Calculated properties

TASK run on an N vacancy near the interface of Si3N4 on the polar faces of Al0.25Ga0.75N, 3.7 Å into the amorphous Si3N4 from interface 2, the N face, (000-1), of Al0.25Ga0.75N against Si3N4, at a site bonded to 3 Si (remark: one site in one model; includes a wider rearrangement of the stack; the defect moves or rebonds away from this site; not converged with the cell's size; the same calculation in HSE06 missed its lab check) finished: effective electron correlation energy, U_eff, of the defect in charge state +2 = -2.09 eV